1. orthorhombic Zr2ZnN in Cmcm, gap: HSE06: r2SCAN, with independent particles thickness for OD 3 at 193 nm 50 nm, thin-film refractive index (n) at λ = 193 nm 2.01, extinction coefficient k of the film at 193 nm 2.10
2. V3Co in Pm-3n, gap: HSE06: r2SCAN+rVV10, with independent particles thickness for OD 3 at 193 nm 43 nm, thin-film refractive index (n) at λ = 193 nm 0.89, extinction coefficient k of the film at 193 nm 2.61
3. Ti2GaN MAX phase, gap: HSE06: r2SCAN, with independent particles thickness for OD 3 at 193 nm 42 nm, thin-film refractive index (n) at λ = 193 nm 1.49, extinction coefficient k of the film at 193 nm 2.56
4. cubic Ti6Rh7Ga16 in Fm-3m, gap: HSE06: r2SCAN, with independent particles thickness for OD 3 at 193 nm 47 nm, thin-film refractive index (n) at λ = 193 nm 1.96, extinction coefficient k of the film at 193 nm 2.27
5. hexagonal TiNbAlC in P6_3mc, gap: HSE06: r2SCAN, with independent particles thickness for OD 3 at 193 nm 42 nm, thin-film refractive index (n) at λ = 193 nm 1.90, extinction coefficient k of the film at 193 nm 2.49
6. NiAs-type ScTe in P63/mmc, gap: HSE06: r2SCAN, with independent particles thickness for OD 3 at 193 nm 47 nm, thin-film refractive index (n) at λ = 193 nm 1.99, extinction coefficient k of the film at 193 nm 2.26
7. rhombohedral PaSc3Ru3 in R3m, gap: HSE06: r2SCAN, with independent particles thickness for OD 3 at 193 nm 44 nm, thin-film refractive index (n) at λ = 193 nm 1.33, extinction coefficient k of the film at 193 nm 2.49
8. half-Heusler MgPdSb, gap: HSE06: r2SCAN, with independent particles thickness for OD 3 at 193 nm 71 nm, thin-film refractive index (n) at λ = 193 nm 1.33, extinction coefficient k of the film at 193 nm 1.55